Calculated properties

- NaSr3Y(PO4)3F in P-3: DFT-r2SCAN m*_DOS (electrons) 0.51 m0, N_C (300 K) 9.2e+18 per cm³, splitting between the lowest and second-lowest conduction bands 0.99 eV, hole effective mass 12 m0, hole DOS mass m_dh 17 m0, N_v at 300 K 1.7e+21 per cm³
- C14H9Cl2NO5 in P-1: r2SCAN+rVV10 m*_DOS (electrons) 14 m0, N_C (300 K) 1.3e+21 per cm³, splitting between the lowest and second-lowest conduction bands 0.00 eV, hole effective mass 6.3 m0, hole DOS mass m_dh 6.5 m0, N_v at 300 K 4.2e+20 per cm³
- F6Mn2V in P42/mnm, no. 136: r2SCAN+U m*_DOS (electrons) 0.56 m0, N_C (300 K) 1e+19 per cm³, CB1–CB2 separation within the CBM spin channel 1.16 eV, hole DOS mass m_dh 26 m0, N_v at 300 K 3.4e+21 per cm³, splitting between the top valence band and the next same-spin band 0.05 eV
- Bi2NaO11Sb3 in Pn-3, no. 201: DFT-r2SCAN m*_DOS (electrons) 1.9 m0, N_C (300 K) 6.8e+19 per cm³, splitting between the lowest and second-lowest conduction bands 0.33 eV, hole effective mass 14 m0, hole DOS mass m_dh 13 m0, N_v at 300 K 1.2e+21 per cm³